Relaxed structures from a DFT study of interstitial O near the interface of amorphous HfO2 on monolayer MoS2

They can include metastable forms and reference structures, such as a clean host or a free molecule. Learned potentials proposed many of the starting structures, and made any amorphous part.

A periodic cell (H8Hf46Mo16O97S32, charge +1, net moment 1 μB), relaxed in HSE06+D3(BJ):
199
Lattice="12.6898 0 0 0 10.9897 0 0 0 19.6023" pbc="T T T"
S 1.426 1.532 1.515
S 4.581 1.542 1.517
S 7.742 1.532 1.485
S 10.952 1.535 1.505
S 3.003 4.273 1.547
S 6.164 4.265 1.518
S 9.36 4.252 1.509
S 12.538 4.258 1.51
S 1.43 7.012 1.499
S 4.572 7.032 1.537
S 7.749 7.009 1.488
S 10.945 6.993 1.469
S 3.023 9.785 1.489
S 6.174 9.786 1.51
S 9.358 9.783 1.472
S 12.552 9.78 1.461
Mo 3.006 0.615 3.049
Mo 6.173 0.617 3.046
Mo 9.339 0.612 3.005
Mo 12.53 0.598 3.037
Mo 7.762 3.357 3.034
Mo 6.176 6.105 3.045
Mo 9.347 6.101 3.016
Mo 12.529 6.1 3.03
Mo 7.763 8.849 3.011
Mo 10.959 8.843 2.98
Mo 1.434 8.852 3.014
Mo 4.599 8.864 3.042
Mo 1.419 3.353 3.071
Mo 4.592 3.36 3.07
Mo 10.943 3.358 3.053
Mo 3.002 6.109 3.066
S 10.927 7.027 4.532
S 9.372 9.742 4.5
S 12.533 9.738 4.526
S 1.409 1.506 4.591
S 4.588 1.523 4.596
S 7.766 1.526 4.566
S 10.902 1.498 4.554
S 3.009 4.282 4.612
S 6.19 4.28 4.586
S 9.346 4.282 4.575
S 12.52 4.286 4.588
S 1.412 7.034 4.579
S 4.6 7.034 4.589
S 7.772 7.03 4.559
S 3.016 9.767 4.561
S 6.194 9.767 4.579
H 8.874 10.034 6.664
H 11.15 7.304 7.027
H 8.877 3.438 7.095
O 1.538 9.481 7.05
O 11.836 2.446 7.207
O 11.537 10.555 7.158
O 8.854 10.734 7.322
Hf 10.44 1.14 7.442
H 6.232 5.533 7.365
O 12.007 7.464 7.43
O 2.425 2.609 7.457
O 6.804 6.293 7.533
O 3.663 6.388 7.584
O 1.415 4.882 7.677
O 8.811 2.816 7.834
O 5.31 3.852 7.799
O 1.499 10.557 7.786
O 5.152 1.135 8.186
Hf 3.468 4.502 8.226
O 4.015 9.724 8.202
Hf 0.594 3.058 8.338
Hf 12.415 9.333 8.36
O 11.254 4.808 8.497
Hf 6.643 2.673 8.65
O 7.399 8.943 8.581
Hf 3.162 1.177 8.669
Hf 0.14 5.997 8.684
Hf 3.404 7.897 8.764
Hf 5.847 10.25 8.794
O 1.303 7.748 9.034
O 7.412 0.669 9.26
Hf 7.22 6.935 9.305
O 10.326 0.727 9.367
O 1.015 1.433 9.39
O 9.207 6.396 9.397
O 10.628 8.855 9.385
Hf 8.97 10.028 9.408
O 7.505 4.445 9.573
O 5.257 7.732 9.634
Hf 9.664 4.388 9.687
O 3.341 2.938 9.765
O 0.765 4.262 10.049
O 3.515 5.506 10.11
O 0.336 9.859 10.234
O 3.032 0.213 10.433
O 5.978 2.556 10.504
O 11.178 3.158 10.616
O 12.298 6.625 10.567
O 5.652 10.556 10.722
O 3.062 8.167 10.872
O 8.448 8.487 10.858
O 8.569 2.661 10.97
Hf 10.234 7.357 10.977
Hf 1.079 0.567 11.202
O 6.572 6.174 11.177
Hf 0.895 8.177 11.226
Hf 10.277 1.539 11.302
O 8.818 10.903 11.296
Hf 7.049 1.03 11.391
O 10.3 5.342 11.386
Hf 4.619 6.699 11.424
Hf 2.863 3.933 11.489
Hf 6.849 4.137 11.581
Hf 12.243 4.682 11.739
Hf 3.946 10.052 11.839
O 1.727 2.277 12.147
O 1.5 5.338 12.123
O 11.6 8.356 12.139
O 11.969 0.733 12.207
O 4.845 4.453 12.196
O 5.225 8.497 12.432
O 1.88 10.071 12.396
Hf 8.227 9.264 12.774
O 6.793 2.404 13.003
O 9.282 7.367 12.993
O 4.416 0.443 13.102
O 8.196 4.631 13.055
O 1.417 7.809 13.084
O 7.046 10.835 13.112
O 9.748 1.664 13.27
O 3.728 6.544 13.31
O 12.267 3.536 13.411
O 9.887 9.822 13.559
O 2.841 3.92 13.689
O 12.118 6.112 13.66
Hf 11.13 0.344 14.15
Hf 1.776 6.038 14.063
Hf 11.032 7.936 14.076
Hf 1.306 2.561 14.184
O 6.005 5.979 14.216
Hf 8.506 2.969 14.304
Hf 5.065 7.818 14.344
Hf 5.831 0.829 14.423
Hf 8.05 6.254 14.413
O 7.212 8.3 14.406
Hf 1.547 9.396 14.408
Hf 4.625 4.493 14.518
O 1.675 0.482 14.649
O 12.21 9.588 14.554
O 3.507 9.053 14.833
O 4.785 2.472 15.134
Hf 11.534 4.738 15.197
O 9.979 6.147 15.168
O 0.911 4.496 15.326
O 12.424 1.705 15.364
O 1.29 7.501 15.421
O 7.483 1.721 15.511
O 10.151 3.23 15.463
O 7.767 4.497 15.507
O 3.33 5.677 15.579
O 5.691 10.205 15.603
O 10.155 0.512 15.83
O 9.969 8.668 15.891
O 2.241 2.532 16.12
O 5.205 7.768 16.381
O 11.972 6.455 16.492
O 7.824 6.904 16.486
O 5.264 4.476 16.613
Hf 7.041 8.86 16.627
Hf 1.255 0.664 16.717
O 1.612 9.623 16.663
Hf 3.844 9.439 16.857
Hf 11.208 2.03 17.059
Hf 4.213 2.391 17.095
Hf 10.165 7.075 17.135
O 8.06 10.481 17.148
O 11.818 4.009 17.165
O 3.322 0.473 17.28
Hf 1.203 3.925 17.31
Hf 7.187 5.035 17.339
Hf 0.794 7.663 17.302
O 12.048 0.077 17.421
Hf 10.241 10.145 17.37
Hf 7.734 1.506 17.486
Hf 3.763 5.91 17.511
O 3.022 7.85 17.823
O 5.79 1.497 17.897
O 1.601 5.85 17.911
O 0.534 2.15 18.018
O 11.598 8.416 17.965
O 7.809 3.387 18.116
O 3.228 3.913 18.071
O 5.6 9.472 18.127
O 9.719 1.214 18.203
O 9.14 5.622 18.233
O 8.941 8.481 18.261
H 5.761 10.373 18.44
O 5.654 6.018 18.531
H 9.511 4.847 18.662
H 5.808 6.729 19.156
H 8.811 8.318 19.196

A periodic cell (H8Hf46Mo16O97S32), relaxed in HSE06+D3(BJ):
199
Lattice="12.6898 0 0 0 10.9897 0 0 0 19.6023" pbc="T T T"
S 1.064 1.876 1.446
S 7.322 1.885 1.438
S 12.157 4.625 1.443
S 1.046 7.35 1.444
S 2.625 10.115 1.449
S 8.935 10.091 1.406
S 12.146 10.091 1.395
S 4.193 1.874 1.465
S 10.55 1.894 1.456
S 2.623 4.607 1.486
S 5.777 4.588 1.503
S 8.922 4.622 1.479
S 7.354 7.338 1.465
S 10.545 7.325 1.459
S 4.203 7.352 1.473
S 5.765 10.125 1.474
Mo 8.903 0.93 2.923
Mo 12.173 0.923 2.945
Mo 10.549 9.191 2.939
Mo 2.616 0.955 3.002
Mo 5.774 0.955 3.004
Mo 1.026 3.691 3.005
Mo 4.197 3.685 3.026
Mo 7.369 3.688 3.022
Mo 10.545 3.758 2.979
Mo 2.621 6.445 3.005
Mo 5.779 6.437 3.017
Mo 8.943 6.443 3.01
Mo 12.15 6.444 2.99
Mo 1.029 9.187 2.965
Mo 4.197 9.189 3
Mo 7.358 9.181 2.971
S 10.516 1.853 4.313
S 1.016 1.848 4.529
S 7.375 1.839 4.535
S 2.61 4.613 4.55
S 12.136 4.624 4.54
S 1.038 7.373 4.524
S 7.362 7.375 4.544
S 10.55 7.382 4.511
S 2.604 10.104 4.528
S 5.787 10.1 4.534
S 8.952 10.098 4.456
S 12.127 10.093 4.475
S 4.197 1.852 4.554
S 5.782 4.611 4.562
S 8.961 4.62 4.556
S 4.197 7.367 4.551
O 10.369 1.835 5.8
H 8.928 10.057 6.763
O 2.562 1.641 7.141
H 11.338 7.09 7.134
H 9.141 3.066 7.234
O 12.25 7.187 7.423
O 12.17 10.458 7.42
H 6.504 5.23 7.47
O 9.386 10.521 7.461
O 6.866 6.121 7.588
O 3.774 6.425 7.575
O 4.528 9.417 7.636
Hf 10.952 0.958 7.668
O 1.78 4.448 7.688
O 12.288 2.334 7.784
O 5.497 3.675 7.766
O 2.046 9.421 7.951
Hf 3.279 0.091 8.122
O 5.318 0.853 8.137
O 9.03 2.625 8.084
Hf 3.797 4.578 8.255
O 11.158 4.758 8.417
Hf 1.401 2.53 8.465
O 7.594 8.834 8.542
Hf 0.094 8.962 8.482
Hf 0.26 5.514 8.609
Hf 6.705 2.366 8.705
Hf 3.439 7.971 8.693
Hf 5.979 10.045 8.965
O 1.446 7.211 9.098
O 7.556 0.486 9.317
Hf 7.3 6.91 9.297
O 9.204 6.219 9.443
O 10.809 8.641 9.433
O 1.656 0.788 9.488
Hf 9.162 9.877 9.47
O 10.576 0.486 9.556
O 3.226 3.014 9.565
O 7.561 4.175 9.62
Hf 9.692 4.211 9.638
O 5.369 7.804 9.66
O 3.959 10.395 9.934
O 0.875 3.992 10.099
O 3.727 5.402 10.113
O 12.283 6.295 10.426
O 0.613 9.429 10.412
O 6.027 2.328 10.57
O 11.218 3.019 10.649
Hf 10.317 7.166 10.94
O 3.168 7.963 10.888
O 8.577 8.339 10.864
O 6.258 10.122 10.988
O 8.627 2.469 11.112
O 6.65 6.036 11.121
Hf 1.046 7.592 11.213
Hf 1.17 0.251 11.328
Hf 10.348 1.406 11.372
Hf 2.842 3.847 11.354
O 10.338 5.162 11.432
Hf 4.724 6.602 11.405
O 8.952 10.761 11.38
Hf 7.149 0.878 11.54
Hf 6.927 3.983 11.582
Hf 12.253 4.501 11.688
Hf 4.312 9.853 11.795
O 1.565 5.429 11.987
O 1.858 2.092 12.104
O 11.759 8.015 12.132
O 12.101 0.561 12.241
O 4.915 4.284 12.204
O 5.38 8.293 12.529
O 2.362 10.17 12.455
O 4.907 0.433 12.839
Hf 8.323 9.155 12.761
O 9.358 7.259 13.023
O 6.907 2.348 13.111
O 8.28 4.543 13.08
O 1.609 7.796 13.086
O 3.83 6.379 13.285
O 9.919 1.564 13.362
O 12.416 3.44 13.406
O 7.403 10.808 13.381
O 10.055 9.653 13.525
O 2.825 3.894 13.618
O 12.304 6.009 13.721
Hf 1.852 5.949 14.044
Hf 11.152 7.817 14.048
Hf 11.236 0.184 14.189
Hf 1.416 2.453 14.156
O 6.12 5.793 14.246
Hf 8.631 2.895 14.314
Hf 4.682 4.35 14.407
Hf 8.165 6.157 14.426
Hf 5.131 7.584 14.399
O 7.277 8.18 14.436
Hf 1.738 9.328 14.403
Hf 5.995 0.77 14.467
O 12.38 9.455 14.527
O 1.825 0.406 14.661
O 3.683 8.974 14.862
O 4.832 2.375 15.103
Hf 11.665 4.663 15.234
O 10.118 6.083 15.17
O 12.547 1.594 15.362
O 1.029 4.416 15.356
O 1.47 7.412 15.423
O 10.296 3.148 15.493
O 3.487 5.604 15.546
O 7.595 1.693 15.58
O 7.961 4.422 15.561
O 5.792 10.188 15.708
O 10.264 0.405 15.858
O 10.071 8.614 15.927
O 2.359 2.46 16.118
O 5.341 7.673 16.407
O 12.11 6.38 16.505
O 7.949 6.833 16.521
O 5.392 4.349 16.637
Hf 7.173 8.79 16.595
O 1.758 9.55 16.649
Hf 1.386 0.587 16.721
Hf 3.999 9.385 16.875
Hf 11.331 1.949 17.049
Hf 4.339 2.343 17.098
Hf 10.303 7.012 17.139
O 11.941 3.931 17.202
O 8.171 10.399 17.226
O 3.443 0.403 17.307
Hf 1.329 3.848 17.315
Hf 7.297 4.954 17.348
Hf 0.943 7.592 17.295
Hf 10.367 10.064 17.41
O 12.178 10.983 17.429
Hf 7.84 1.437 17.531
Hf 3.893 5.833 17.489
O 3.155 7.779 17.82
O 5.895 1.453 17.93
O 1.739 5.778 17.909
O 0.659 2.068 18.016
O 11.755 8.342 17.974
O 3.346 3.843 18.09
O 9.85 1.154 18.22
O 7.916 3.323 18.175
O 9.303 5.527 18.209
O 5.761 9.277 18.177
O 9.132 8.402 18.326
H 9.693 4.719 18.545
O 5.757 6.014 18.535
H 5.958 10.124 18.59
H 5.915 6.882 18.918
H 9.03 8.191 19.254

A periodic cell (H8Hf46Mo16O97S32, charge -1, net moment 1 μB), relaxed in HSE06+D3(BJ):
199
Lattice="12.6898 0 0 0 10.9897 0 0 0 19.6023" pbc="T T T"
S 1.433 1.705 1.506
S 4.592 1.709 1.533
S 7.751 1.701 1.522
S 10.943 1.711 1.515
S 6.18 4.434 1.548
S 9.359 4.417 1.542
S 12.532 4.429 1.52
S 1.436 7.18 1.514
S 7.749 7.175 1.519
S 10.941 7.159 1.491
S 3.026 9.949 1.516
S 12.549 9.938 1.468
S 6.172 9.956 1.539
S 9.353 9.96 1.496
S 3.019 4.45 1.553
S 4.587 7.208 1.558
Mo 9.352 0.787 3.04
Mo 12.53 0.772 3.025
Mo 9.35 6.268 3.045
Mo 12.532 6.268 3.044
Mo 1.429 9.022 3.03
Mo 7.765 9.019 3.037
Mo 10.957 9.014 2.997
Mo 3.001 0.791 3.058
Mo 6.178 0.785 3.072
Mo 1.423 3.524 3.067
Mo 4.599 3.528 3.083
Mo 7.767 3.522 3.073
Mo 10.951 3.522 3.076
Mo 3.012 6.281 3.081
Mo 6.177 6.276 3.074
Mo 4.598 9.035 3.078
S 9.374 9.915 4.527
S 12.53 9.921 4.538
S 1.393 1.683 4.573
S 4.586 1.692 4.611
S 7.772 1.688 4.607
S 10.941 1.665 4.587
S 3.01 4.442 4.619
S 6.186 4.448 4.613
S 9.359 4.448 4.606
S 12.534 4.452 4.605
S 1.417 7.201 4.591
S 4.599 7.203 4.62
S 7.774 7.199 4.591
S 10.934 7.2 4.55
S 6.198 9.937 4.606
S 2.993 9.951 4.593
H 9.363 10.24 6.7
H 11.313 7.115 7.023
O 2.479 1.694 7.1
O 12.352 2.476 7.243
H 9.742 3.297 7.195
H 6.377 5.255 7.447
O 12.199 7.242 7.371
O 12.049 10.488 7.355
O 3.653 6.504 7.541
O 4.477 9.404 7.506
O 9.383 10.832 7.453
O 6.762 6.135 7.569
O 5.332 3.738 7.721
O 1.666 4.49 7.659
O 1.935 9.438 7.836
Hf 3.196 0.086 7.947
Hf 11.086 1.132 7.881
O 9.491 2.735 7.939
O 5.159 0.876 8.068
Hf 3.643 4.659 8.209
O 11.108 4.863 8.345
Hf 1.257 2.538 8.428
O 7.512 8.922 8.438
Hf 12.675 9.015 8.409
Hf 0.205 5.588 8.582
Hf 6.439 2.391 8.699
Hf 3.342 8.051 8.669
Hf 5.868 10.073 8.872
O 1.365 7.278 9.084
Hf 7.206 7.021 9.219
O 7.404 0.588 9.256
O 9.089 6.285 9.362
O 10.667 8.737 9.36
Hf 9.033 10.003 9.413
O 1.949 0.783 9.473
O 12.604 1.273 9.536
O 3.082 3.121 9.526
O 7.548 4.021 9.515
Hf 9.636 4.303 9.535
O 10.304 0.6 9.639
O 5.285 7.832 9.613
O 3.879 10.235 9.758
O 0.728 4.076 10.066
O 3.58 5.49 10.079
O 0.49 9.502 10.335
O 12.166 6.397 10.384
O 5.816 2.383 10.556
O 11.009 3.116 10.655
O 8.438 8.405 10.803
Hf 10.193 7.266 10.871
O 3.07 8.003 10.882
O 6.108 10.165 10.904
O 6.565 6.014 10.983
Hf 0.948 0.386 11.211
Hf 0.926 7.692 11.167
O 8.408 2.47 11.259
Hf 2.683 3.927 11.304
Hf 10.171 1.488 11.433
O 10.205 5.275 11.372
Hf 4.643 6.618 11.363
O 8.759 10.808 11.376
Hf 6.942 0.91 11.547
Hf 6.838 4.004 11.533
Hf 12.106 4.602 11.666
Hf 4.14 9.864 11.687
O 1.416 5.496 11.96
O 1.678 2.181 12.052
O 11.611 8.102 12.096
O 4.806 4.383 12.154
O 11.928 0.628 12.29
O 2.197 10.256 12.349
O 5.261 8.344 12.471
O 4.795 0.458 12.747
Hf 8.179 9.213 12.72
O 9.2 7.322 12.989
O 1.471 7.86 13.044
O 6.682 2.424 13.132
O 8.136 4.596 13.057
O 3.695 6.439 13.241
O 9.751 1.593 13.424
O 12.24 3.505 13.372
O 7.244 10.857 13.371
O 9.901 9.703 13.516
O 2.693 3.942 13.57
O 12.145 6.066 13.667
Hf 1.719 6.013 14.005
Hf 10.999 7.87 14.012
Hf 1.252 2.518 14.109
Hf 11.091 0.221 14.202
O 5.977 5.866 14.199
Hf 8.455 2.94 14.302
Hf 1.598 9.412 14.328
Hf 5.814 0.822 14.43
Hf 4.551 4.401 14.352
Hf 8.016 6.218 14.402
Hf 4.985 7.655 14.352
O 7.125 8.242 14.416
O 12.239 9.489 14.516
O 1.669 0.478 14.612
O 3.535 9.046 14.809
O 4.654 2.419 15.068
O 9.965 6.143 15.142
Hf 11.508 4.716 15.194
O 12.391 1.655 15.347
O 0.878 4.474 15.304
O 1.344 7.478 15.371
O 10.128 3.215 15.485
O 7.801 4.482 15.535
O 3.345 5.647 15.497
O 7.422 1.731 15.566
O 5.632 10.239 15.683
O 10.107 0.46 15.873
O 9.919 8.673 15.925
O 2.197 2.518 16.08
O 11.966 6.45 16.445
O 5.177 7.721 16.37
O 7.795 6.894 16.504
O 5.249 4.401 16.589
Hf 7.008 8.845 16.571
O 1.616 9.616 16.599
Hf 1.23 0.653 16.688
Hf 3.839 9.445 16.838
Hf 11.173 2.01 17.041
Hf 4.189 2.405 17.063
Hf 10.163 7.069 17.121
O 11.795 3.998 17.163
Hf 0.804 7.655 17.238
O 8.012 10.435 17.24
O 3.29 0.466 17.269
Hf 1.178 3.905 17.275
Hf 7.153 5.004 17.332
O 12.033 0.052 17.416
Hf 3.746 5.89 17.44
Hf 10.22 10.119 17.421
Hf 7.688 1.482 17.519
O 3.003 7.836 17.785
O 5.741 1.521 17.911
O 1.593 5.837 17.853
O 11.631 8.394 17.942
O 0.51 2.132 17.996
O 3.193 3.903 18.044
O 7.775 3.37 18.147
O 9.701 1.213 18.22
O 9.136 5.598 18.206
O 5.584 9.331 18.151
O 9.026 8.447 18.341
O 5.597 6.011 18.52
H 9.512 4.815 18.614
H 5.793 10.166 18.584
H 5.739 6.829 19.004
H 8.896 8.221 19.262

A periodic cell (H8Hf46Mo16O97S32, charge -2), relaxed in HSE06+D3(BJ):
199
Lattice="12.6898 0 0 0 10.9897 0 0 0 19.6023" pbc="T T T"
S 1.415 1.706 1.508
S 4.569 1.708 1.534
S 7.728 1.702 1.518
S 10.924 1.714 1.509
S 6.155 4.433 1.548
S 9.336 4.417 1.541
S 12.513 4.428 1.522
S 1.416 7.176 1.515
S 7.725 7.171 1.515
S 10.92 7.154 1.487
S 3.005 9.949 1.514
S 12.53 9.94 1.461
S 6.146 9.954 1.533
S 9.328 9.962 1.49
S 2.996 4.449 1.557
S 4.563 7.205 1.56
Mo 9.332 0.788 3.033
Mo 12.509 0.774 3.021
Mo 9.327 6.269 3.043
Mo 12.51 6.268 3.044
Mo 1.408 9.021 3.027
Mo 7.74 9.018 3.03
Mo 10.935 9.013 2.985
Mo 2.979 0.789 3.06
Mo 6.156 0.782 3.07
Mo 1.401 3.521 3.071
Mo 4.576 3.526 3.085
Mo 7.744 3.522 3.071
Mo 10.93 3.522 3.075
Mo 2.99 6.279 3.085
Mo 6.155 6.275 3.075
Mo 4.576 9.033 3.077
S 10.912 7.204 4.548
S 9.352 9.914 4.513
S 12.505 9.919 4.527
S 1.372 1.681 4.581
S 4.565 1.688 4.613
S 7.753 1.685 4.601
S 10.919 1.666 4.582
S 2.988 4.44 4.623
S 6.165 4.447 4.614
S 9.336 4.447 4.605
S 12.51 4.45 4.608
S 1.393 7.203 4.593
S 4.578 7.204 4.623
S 7.752 7.202 4.59
S 2.971 9.946 4.593
S 6.177 9.935 4.604
H 9.453 10.18 6.668
O 2.474 1.617 7.102
O 12.383 2.417 7.22
H 8.853 3.278 7.165
H 11.198 7.031 7.178
O 12.172 10.379 7.309
H 6.392 5.285 7.399
O 12.127 7.127 7.402
O 9.479 10.775 7.418
O 6.81 6.151 7.508
O 3.679 6.45 7.525
O 4.55 9.362 7.486
O 5.364 3.703 7.722
O 1.664 4.416 7.69
Hf 11.266 0.988 7.901
O 2.001 9.403 7.858
Hf 3.287 0.073 7.989
O 8.71 2.866 8.022
O 5.253 0.864 8.076
Hf 3.655 4.614 8.217
O 11.07 4.678 8.419
Hf 0.062 8.898 8.402
Hf 1.289 2.416 8.489
O 7.548 8.827 8.485
Hf 0.166 5.468 8.59
Hf 6.585 2.426 8.651
Hf 3.393 8.014 8.661
Hf 5.93 10.017 8.879
O 1.381 7.203 9.044
O 7.431 0.52 9.263
O 9.177 6.308 9.34
Hf 7.218 6.857 9.273
O 10.726 8.766 9.356
Hf 9.049 9.988 9.386
O 10.145 0.71 9.539
O 12.554 1.224 9.497
O 3.082 3.125 9.54
O 2.234 0.792 9.562
Hf 9.54 4.289 9.63
O 7.392 4.401 9.632
O 5.318 7.718 9.617
O 3.98 10.061 9.729
O 0.742 4.055 10.115
O 3.626 5.462 10.089
O 0.539 9.462 10.299
O 12.17 6.385 10.366
O 5.923 2.409 10.518
O 11.029 3.184 10.702
O 8.491 8.414 10.821
Hf 10.228 7.291 10.863
O 3.064 7.972 10.871
O 6.135 10.178 10.937
O 8.486 2.581 11.043
Hf 0.976 0.396 11.069
O 6.593 6.135 11.219
Hf 0.965 7.657 11.157
Hf 2.653 3.921 11.302
Hf 10.257 1.506 11.353
O 10.187 5.322 11.423
Hf 4.638 6.625 11.384
O 8.82 10.818 11.373
Hf 7.031 0.926 11.473
Hf 6.814 4.054 11.577
Hf 12.088 4.634 11.696
Hf 4.133 9.899 11.69
O 1.418 5.524 11.966
O 1.673 2.181 12.051
O 11.644 8.103 12.1
O 4.81 4.37 12.195
O 11.944 0.631 12.253
O 2.183 10.255 12.326
O 5.199 8.384 12.494
Hf 8.193 9.226 12.704
O 4.749 0.494 12.755
O 9.216 7.347 13.026
O 1.486 7.861 13.04
O 6.782 2.395 13.075
O 8.157 4.6 13.09
O 9.737 1.627 13.343
O 3.705 6.432 13.283
O 7.244 10.86 13.337
O 12.245 3.52 13.392
O 9.912 9.72 13.515
O 2.676 3.961 13.575
O 12.149 6.078 13.687
Hf 1.712 6.027 14.017
Hf 11.009 7.897 14.01
Hf 11.088 0.256 14.146
Hf 1.262 2.513 14.089
Hf 8.481 2.948 14.308
O 5.979 5.88 14.254
Hf 1.599 9.439 14.289
Hf 5.828 0.835 14.377
Hf 4.532 4.439 14.364
Hf 8.026 6.234 14.408
Hf 4.992 7.68 14.361
O 7.124 8.255 14.413
O 12.248 9.534 14.497
O 1.712 0.492 14.613
O 3.515 9.037 14.825
O 4.696 2.456 15.053
Hf 11.518 4.728 15.209
O 9.974 6.152 15.164
O 12.412 1.65 15.335
O 0.88 4.491 15.32
O 1.311 7.499 15.369
O 10.153 3.208 15.481
O 3.319 5.651 15.534
O 7.432 1.747 15.561
O 7.826 4.498 15.557
O 5.63 10.252 15.642
O 10.124 0.474 15.844
O 9.952 8.681 15.917
O 2.222 2.535 16.071
O 5.175 7.745 16.386
O 11.973 6.433 16.492
O 7.802 6.927 16.518
O 5.252 4.421 16.613
Hf 6.992 8.875 16.551
O 1.618 9.629 16.611
Hf 1.247 0.661 16.675
Hf 3.825 9.456 16.833
Hf 11.191 2.01 17.028
Hf 4.205 2.416 17.046
Hf 10.174 7.082 17.127
O 11.806 3.99 17.175
Hf 0.813 7.664 17.244
O 8.022 10.446 17.223
O 3.302 0.481 17.263
Hf 1.194 3.911 17.273
Hf 7.16 5.024 17.336
O 12.042 0.066 17.417
Hf 10.238 10.131 17.392
Hf 7.698 1.497 17.506
Hf 3.748 5.894 17.463
O 3.003 7.847 17.798
O 5.751 1.517 17.907
O 1.606 5.84 17.878
O 11.653 8.414 17.939
O 0.536 2.134 17.99
O 3.205 3.898 18.055
O 5.576 9.408 18.134
O 9.708 1.228 18.202
O 7.768 3.383 18.155
O 9.146 5.61 18.215
O 9.069 8.474 18.355
O 5.607 6.036 18.536
H 5.766 10.283 18.492
H 9.524 4.816 18.599
H 5.755 6.862 19.002
H 8.985 8.268 19.285
